Computed values

ordered In0.5Ga0.5P0.25As0.75 [P3m1, trigonal], +3.6% uniaxial deformation along [0001], cell otherwise fixed
functional: r2SCAN
lowest optical phonon frequency at Γ (imaginary shown as negative): 41.55 cm⁻¹

CsRbCd2P2 [P4mm], -0.8% biaxial strain in the (001) plane
functional: PET-MAD-S 1.6+D3(BJ) (machine-learned potential)
lowest optical phonon frequency at Γ (imaginary shown as negative): 66.62 cm⁻¹

Y3C2 [R-3m, rhombohedral]
functional: r²SCAN+D3(BJ)
lowest optical phonon frequency at Γ (imaginary shown as negative): 78.44 cm⁻¹

LiMn3S4F2 [P-3m1, trigonal], uniaxially strained by +2% along [11-20]
functional: rVV10
lowest optical phonon frequency at Γ (imaginary shown as negative): 28.58 cm⁻¹

In4GeO8 [C2/m, monoclinic]
functional: r2SCAN
lowest optical phonon frequency at Γ (imaginary shown as negative): 46.74 cm⁻¹
mean high-frequency relative permittivity: 4.150
direction-averaged n(0): 2.037

zinc-blende CdSe, -1% (110) biaxial strain
functional: HSE06
lowest optical phonon frequency at Γ (imaginary shown as negative): 164.5 cm⁻¹

ordered W0.5Mo0.5S1.75Se0.25 [P3m1, trigonal]
functional: rVV10
lowest optical phonon frequency at Γ (imaginary shown as negative): 16.71 cm⁻¹

Y2Cu3Ga [Cm, monoclinic]
functional: MACE-MPA-0 (machine-learned potential)
lowest optical phonon frequency at Γ (imaginary shown as negative): 73.69 cm⁻¹